Calculated properties

According to r²SCAN, Hf0.5Zr0.5O2 with the monoclinic P21/c structure, Sr acceptors on 3.12% of the cation sublattice, O-site vacancies (1.56%) providing charge compensation (in-plane lattice fixed to the polar phase's (001) plane at -1% biaxial strain, most stable orientation of this phase, one Zr16Hf15SrO63 special quasirandom structure) (remark: not checked against measurements) has a total energy relative to the ferroelectric orthorhombic (Pca2_1) film of -31.4 meV per formula unit.

According to HSE06 on r2SCAN geometries, a Ga atom (bonded to 4 O; 3.77 Å from the defect) at interstitial H (charge +1; as a hydroxyl; nearest metals Zn at 2.3 Å, In at 2.6 Å, Ga at 2.8 Å, Zn at 2.9 Å and Ga at 2.9 Å) in amorphous InGaZnO_x (In/Ga/Zn molar ratio 1/3/2) (remark: such values missed their lab check; a learned potential made the glass; includes a lasting rearrangement of the glass) has a ⁷¹Ga C_Q of -9.2 MHz.